Ba₂YAlO₅ (Imma, #74) by MACE-MPA-0 (machine-learned potential) => heat of formation -3.17 eV/atom